Computed values

HSE06 predicts that MoSi5C6 (P3m1, No. 156) has a formation energy of -0.08 eV per atom.

r²SCAN+rVV10 predicts that BeHg4S3Te2 (R3m) has a formation energy of -0.24 eV per atom.

LDA predicts that Ca4NAsTe (Cmcm, No. 63) has a formation energy of -1.41 eV per atom.

LDA gives PbZrP2O8 (P-3m1, No. 164) a formation energy of -2.74 eV per atom.